At the r2SCAN meta-GGA level, orthorhombic Al3Zr2Sc3 in Immm shows a mean Bader basin volume V_Bader of Sc of 13.1 Å³, a mean Bader basin volume V_Bader of Zr of 21.7 Å³ and a mean Bader basin volume V_Bader of Al of 26.8 Å³. At the r2SCAN+rVV10 level, monoclinic SrSb2 in P21/m shows a mean Bader basin volume V_Bader of Sr of 20.2 Å³ and a mean Bader basin volume V_Bader of Sb of 37.6 Å³. According to r2SCAN meta-GGA, tetragonal In3AuSc4 in P4/mmm has a mean Bader basin volume V_Bader of Sc of 13.1 Å³, a mean Bader basin volume V_Bader of Au of 27.8 Å³ and a mean Bader basin volume V_Bader of In of 31.1 Å³. At the r2SCAN meta-GGA level, monoclinic Ga4Y2Sr6O15 in C2 shows a mean Bader basin volume V_Bader of Sr of 17.1 Å³, a mean Bader basin volume V_Bader of Y of 12.1 Å³, a mean Bader basin volume V_Bader of Ga of 9.2 Å³ and a mean Bader basin volume V_Bader of O of 15.9 Å³. According to r2SCAN+rVV10, CaY6Te8 in Fm-3m has a mean Bader basin volume V_Bader of Ca of 14.2 Å³, a mean Bader basin volume V_Bader of Y of 17.0 Å³ and a mean Bader basin volume V_Bader of Te of 43.1 Å³. At the r2SCAN meta-GGA level, tetragonal Nb2TaZr in P4/mmm shows a mean Bader basin volume V_Bader of Zr of 17.5 Å³, a mean Bader basin volume V_Bader of Ta of 19.2 Å³ and a mean Bader basin volume V_Bader of Nb of 20.1 Å³. According to r2SCAN meta-GGA, monoclinic Ag2Mg3Sr in C2/m has a mean Bader basin volume V_Bader of Sr of 22.8 Å³, a mean Bader basin volume V_Bader of Mg of 10.9 Å³ and a mean Bader basin volume V_Bader of Ag of 47.0 Å³. At the r2SCAN+rVV10 level, triclinic AuLiI3 in P-1 shows a mean Bader basin volume V_Bader of Li of 4.1 Å³, a mean Bader basin volume V_Bader of Au of 26.5 Å³ and a mean Bader basin volume V_Bader of I of 45.2 Å³. According to r2SCAN meta-GGA, Ir5In7 in I4mm has a mean Bader basin volume V_Bader of Ir of 21.7 Å³ and a mean Bader basin volume V_Bader of In of 18.7 Å³. According to r2SCAN meta-GGA, BaHfF6 in Cmme has a mean Bader basin volume V_Bader of Ba of 23.4 Å³, a mean Bader basin volume V_Bader of Hf of 9.2 Å³ and a mean Bader basin volume V_Bader of F of 14.2 Å³. According to r2SCAN meta-GGA, monoclinic Zn5Ag7 in C2/m has a mean Bader basin volume V_Bader of Ag of 17.5 Å³ and a mean Bader basin volume V_Bader of Zn of 13.6 Å³. According to r2SCAN+rVV10, tetragonal CuN3 in I41/amd has a mean Bader basin volume V_Bader of Cu of 12.1 Å³ and a mean Bader basin volume V_Bader of N of 11.1 Å³.